Simulation summary

one nitrogen atom on free-standing single-layer hexagonal BN containing a single boron vacancy | rev-vdW-DF2 on r2SCAN+rVV10 geometries (remark: barely checked against measurements) | binding energy (at its deepest site, against the free atom, positive if bound) 8.89 eV | energy relative to ½ N2 (at its deepest site) -3.77 eV | energy relative to an adatom on the pristine sheet (at its deepest site) -8.37 eV
one Rh atom on unsupported 1T-PtSe2 monolayer with one missing Pt atom | HSE06+rVV10 on r2SCAN+rVV10 geometries (remark: the same calculation in r2SCAN+rVV10 missed its lab check; a much deeper state that heals the lattice may be missing; a lower state that displaces an atom of the sheet isn't counted) | binding energy (at its deepest site, against the free atom, positive if bound) 6.21 eV | energy relative to an adatom on the pristine sheet (at its deepest site) -3.73 eV
one Al atom on free-standing monolayer 1H-MoSe2 with two neighbouring empty Se columns | HSE06+rVV10 on r2SCAN+rVV10 geometries (remark: the same calculation in r2SCAN+rVV10 missed its lab check) | binding energy (at its deepest site, against the free atom, positive if bound) 4.25 eV | energy relative to the free atom (at the transition state for passing through) -3.92 eV | energy relative to an adatom on the pristine sheet (at its deepest site) -2.76 eV | energy relative to an adatom on the pristine sheet (at the transition state for passing through) -2.43 eV
one Li atom on free-standing graphene with a six-atom hole (one ring) | r2SCAN+rVV10 (remark: this method missed its lab check) | binding energy (at its deepest site, against the free atom, positive if bound) 3.56 eV | energy relative to bulk Li (at its deepest site) -1.94 eV | energy relative to an adatom on the pristine sheet (at its deepest site) -2.18 eV
Ru (space group No. 194), Al_Ru + C_i defect complex, 96 atoms in the defect-free supercell | r2SCAN (remark: not checked against measurements; the interaction reaches far, so further shells and periodic images may matter) | binding energy (of the most stable configuration found, positive if they attract) 0.176 eV
one Ti atom on suspended single-layer 1H-WS2 with a pair of neighbouring V_S in the upper face | rev-vdW-DF2 on r2SCAN+rVV10 geometries (remark: the same calculation in r2SCAN+rVV10 missed its lab check) | binding energy (at its deepest site, against the free atom, positive if bound) 5.39 eV | energy relative to the free atom (at the transition state for passing through) -1.51 eV | energy relative to an adatom on the pristine sheet (at its deepest site) -3.23 eV | energy relative to an adatom on the pristine sheet (at the transition state for passing through) 0.66 eV
Cu (space group No. 225), P_Cu–S_Cu defect pair, 108-site supercell, 3.14 Å apart, on lattice sites 2.53 Å apart, sharing no host neighbours | RPBE on rescaled r2SCAN geometries (remark: the same calculation in r2SCAN missed its lab check on indium's pairs in Cu and Ag) | binding energy (positive if they attract) 0.161 eV
one W atom on free-standing monolayer 1H-MoS2 with two S vacancies, one in each face and as close as they can be, at 6% biaxial tension | HSE06+rVV10 on r2SCAN+rVV10 geometries (remark: the same calculation in r2SCAN+rVV10 missed its lab check) | binding energy (at its deepest site, against the free atom, positive if bound) 7.61 eV | energy relative to the free atom (at the transition state for passing through) -6.35 eV | energy relative to an adatom on the pristine sheet (at its deepest site) -1.63 eV | energy relative to an adatom on the pristine sheet (at the transition state for passing through) -0.37 eV
one Cs atom on free-standing pristine monolayer 1H-MoS2 | r2SCAN+rVV10 (remark: this method missed its lab check) | binding energy (at its deepest site, against the free atom, positive if bound) 2.18 eV | energy relative to the free atom (at the transition state for passing through) 11.87 eV | energy relative to bulk Cs (at its deepest site) -1.40 eV | energy relative to bulk Cs (at the transition state for passing through) 12.65 eV
one Cd atom on free-standing graphene with a six-atom hole (one ring) whose 6 rim atoms are replaced by O | r2SCAN+rVV10 (remark: this method missed its lab check) | binding energy (at its deepest site, against the free atom, positive if bound) 0.21 eV | energy relative to the free atom (at the transition state for passing through) 0.42 eV | energy relative to bulk Cd (at its deepest site) 1.12 eV | energy relative to bulk Cd (at the transition state for passing through) 1.75 eV | energy relative to an adatom on the pristine sheet (at its deepest site) -0.03 eV | energy relative to an adatom on the pristine sheet (at the transition state for passing through) 0.59 eV
one Rh atom on free-standing pristine monolayer 1T-PtS2 | r2SCAN+rVV10 (remark: this method missed its lab check) | binding energy (at its deepest site, against the free atom, positive if bound) 3.07 eV | energy relative to bulk Rh (at its deepest site) 2.72 eV
Fe adatom on a free-standing 1T-PtS2 monolayer with a nearest-neighbour S divacancy across the layer, one vacancy in the top and one in the bottom face | r2SCAN+rVV10 (remark: this method missed its lab check; the empty opening is metastable; a lower state that displaces an atom of the sheet isn't counted) | binding energy (at its deepest site, against the free atom, positive if bound) 4.59 eV | energy relative to bulk Fe (at its deepest site) 0.30 eV | energy relative to an adatom on the pristine sheet (at its deepest site) -2.19 eV
Bi single atom on free-standing 1H-phase MoS2 monolayer with one Nb dopant occupying one Mo site | rev-vdW-DF2 on r2SCAN+rVV10 geometries (remark: the same calculation in r2SCAN+rVV10 missed its lab check) | binding energy (at its deepest site, against the free atom, positive if bound) 1.49 eV | energy relative to the free atom (at the transition state for passing through) 5.93 eV | energy relative to an adatom on the pristine sheet (at its deepest site) -1.09 eV | energy relative to an adatom on the pristine sheet (at the transition state for passing through) 6.33 eV
Sn adatom on a free-standing 1T-TiS2 monolayer with a nearest-neighbour S divacancy across the layer, one vacancy in the top and one in the bottom face | HSE06+rVV10 on r2SCAN+rVV10 geometries (remark: the same calculation in r2SCAN+rVV10 missed its lab check; includes a lasting relaxation of the sheet; the empty opening is metastable) | binding energy (at its deepest site, against the free atom, positive if bound) 3.41 eV | energy relative to the free atom (at the transition state for passing through) -1.77 eV | energy relative to an adatom on the pristine sheet (at its deepest site) -0.26 eV | energy relative to an adatom on the pristine sheet (at the transition state for passing through) 1.37 eV
one K atom on a free-standing h-BN monolayer with a four-atom vacancy (one B atom plus its three nearest neighbors removed) | rev-vdW-DF2 on r2SCAN+rVV10 geometries (remark: the same calculation in r2SCAN+rVV10 missed its lab check) | binding energy (at its deepest site, against the free atom, positive if bound) 0.72 eV | energy relative to the free atom (at the transition state for passing through) 1.93 eV | energy relative to an adatom on the pristine sheet (at its deepest site) -0.50 eV | energy relative to an adatom on the pristine sheet (at the transition state for passing through) 2.15 eV
NiAl (space group Pm-3m), O-O pair (O off-centre on a vacant Ni site), CsCl type structure, 108-site supercell, 2.36 Å apart, on lattice sites 2.86 Å apart, sharing 2 host neighbours, one O beside 4 Al, one O beside 4 Al and 1 Ni | r2SCAN (remark: not checked against measurements; may include binding to the vacancy beside O; the interaction reaches far, so further shells and periodic images may matter) | binding energy (positive if they attract) 0.827 eV
one Pd atom on free-standing pristine monolayer 1T-SnS2 | HSE06+rVV10 on r2SCAN+rVV10 geometries (remark: the same calculation in r2SCAN+rVV10 missed its lab check) | binding energy (at its deepest site, against the free atom, positive if bound) 3.05 eV | energy relative to the free atom (at the transition state for passing through) -0.96 eV
Al (space group No. 225), defect pair of copper and off-center sulfur, each replacing one aluminum atom,, 108-site supercell, pair separation 5.08 Å, lattice-site separation 4.88 Å, no common host neighbors, S coordinated by 3 Al | r2SCAN (remark: this method missed its lab check on indium's pairs in Cu and Ag; may include binding to the vacancy beside S; may not be converged with the k-mesh) | binding energy (positive if they attract) 0.027 eV
single Ti atom on free-standing ML h-BN with an N-rich 5-7 tilt grain boundary (N-N bonds, misorientation 21.8°) | RPBE on r2SCAN+rVV10 geometries (remark: the same calculation in r2SCAN+rVV10 missed its lab check) | binding energy (at its deepest site, against the free atom, positive if bound) 3.35 eV | energy relative to an adatom on the pristine sheet (at its deepest site) -2.98 eV
individual Na atom on a free-standing 1H-MoTe2 monolayer in which O occupies one Te site of the upper Te plane | r2SCAN+rVV10 (remark: this method missed its lab check) | binding energy (at its deepest site, against the free atom, positive if bound) 1.89 eV | energy relative to bulk Na (at its deepest site) -0.75 eV | energy relative to an adatom on the pristine sheet (at its deepest site) -0.78 eV
one Sb atom on free-standing pristine monolayer 1H-WSe2 | RPBE on r2SCAN+rVV10 geometries (remark: the same calculation in r2SCAN+rVV10 missed its lab check) | binding energy (at its deepest site, against the free atom, positive if bound) -0.08 eV | energy relative to the free atom (at the transition state for passing through) 5.82 eV
Rh (space group No. 225), pair of nitrogen and oxygen interstitials, 108 atoms in the defect-free supercell | PBEsol on rescaled r2SCAN geometries (remark: not checked against measurements) | binding energy (of the most stable configuration found, positive if they attract) 0.041 eV
lone Au adatom on a suspended h-BN sheet, one layer thick, with a tetravacancy of one N and its three neighbours, its 6 edge atoms replaced by O | HSE06+rVV10 on r2SCAN+rVV10 geometries (remark: the same calculation in r2SCAN+rVV10 missed its lab check; a site away from the opening is lower) | binding energy (at its deepest site, against the free atom, positive if bound) 0.28 eV | energy relative to an adatom on the pristine sheet (at its deepest site) 0.05 eV
one Ir atom on free-standing graphene with a single C vacancy, at 6% biaxial tension | HSE06+rVV10 on r2SCAN+rVV10 geometries (remark: the same calculation in r2SCAN+rVV10 missed its lab check) | binding energy (at its deepest site, against the free atom, positive if bound) 10.59 eV | energy relative to the free atom (at the transition state for passing through) -9.38 eV | energy relative to an adatom on the pristine sheet (at its deepest site) -8.82 eV | energy relative to an adatom on the pristine sheet (at the transition state for passing through) -7.62 eV